r2SCAN predicts that MgIn2Ga (space group I4/mcm) has an energy of formation of -0.06 eV/atom.
r2SCAN gives Ca2TaTe4 (space group P-1) an energy of formation of -1.24 eV/atom.
r2SCAN predicts that W3Ru3Cd (space group P-6m2) has an energy of formation of 0.31 eV/atom.
r2SCAN gives Y3B2 (space group Immm) an energy of formation of -0.22 eV/atom.
r²SCAN+rVV10 predicts that In2SbTe2 (space group P-3m1) has an energy of formation of -0.35 eV/atom.
r2SCAN predicts that MnGa2Si3 (space group Pbcn) has an energy of formation of 0.02 eV/atom.
r2SCAN predicts that NbMoSn2 (space group Cmmm) has an energy of formation of -0.03 eV/atom.
r2SCAN predicts that Cu2Ti2O5 (space group C2/m) has an energy of formation of -2.36 eV/atom.
r2SCAN predicts that ScTa3V2Fe12 (space group I-4m2) has an energy of formation of -0.05 eV/atom.
r²SCAN+rVV10 predicts that TiCoNi2Sb4 (space group P3m1) has an energy of formation of -0.35 eV/atom.
r2SCAN predicts that K2BaSrO3 (space group P21/m) (no spin) has an energy of formation of -1.98 eV/atom.
r2SCAN predicts that Sc7Pd3H8 (space group P4/mmm) has an energy of formation of -0.80 eV/atom.
r2SCAN gives Na3AlOs2Si2O12 (space group I4_1/acd) an energy of formation of -2.17 eV/atom.
r²SCAN+U gives Ni3MoO6 (space group P4/nmm) an energy of formation of -1.25 eV/atom.
r2SCAN predicts that BaCaMgTe3 (space group Cmcm) has an energy of formation of -1.67 eV/atom.
r²SCAN+rVV10 gives MnWSiS6 (space group P1) an energy of formation of -0.67 eV/atom.
r²SCAN+rVV10 predicts that Mn2HfSe4 (space group Cmmm) has an energy of formation of -1.16 eV/atom.
r²SCAN+U+rVV10 predicts that Fe4SI6 (space group C2) has an energy of formation of -0.36 eV/atom.
r2SCAN predicts that BaLaSbO5 (space group P-1) has an energy of formation of -2.65 eV/atom.
r2SCAN predicts that BaTiSnO5 (space group R3m) (nonmagnetic calculation) has an energy of formation of -2.75 eV/atom.
r²SCAN+rVV10 gives SnSiTe3 (space group P-31m) an energy of formation of -0.19 eV/atom.
r²SCAN+rVV10 predicts that InSnBSe5 (space group P-1) has an energy of formation of -0.36 eV/atom.
HSE06 gives Ba3SrY2Sb2O12 (space group R3) an energy of formation of -2.75 eV/atom.
r2SCAN predicts that CdIn4C4H10F12 (space group R3m) has an energy of formation of -1.48 eV/atom.
r²SCAN+U predicts that MgCo2O3 (space group P4/mmm) has an energy of formation of -1.84 eV/atom.
r²SCANh gives SrFe4V2O12 (space group R3m) an energy of formation of -2.26 eV/atom.
r2SCAN predicts that Zn3As2 (zinc arsenide) (space group R-3) has an energy of formation of -0.15 eV/atom. Experimentally, Zn3As2 (phase not stated) has a formation enthalpy of -32.2 kcal/mol (298 K).
r²SCAN+rVV10 predicts that Ge2WSe7 (space group P2) has an energy of formation of -0.32 eV/atom.
r²SCAN+rVV10 gives GaCrGeS5 (space group P-1) an energy of formation of -0.71 eV/atom.
r2SCAN predicts that CuFe5N4 (space group P1) has an energy of formation of 0.09 eV/atom.
r²SCAN+rVV10 gives Be2AlNbN4 (space group I-42m) an energy of formation of -1.23 eV/atom.
r2SCAN predicts that NaCaMgAlSi4O12 (space group C2) has an energy of formation of -3.10 eV/atom.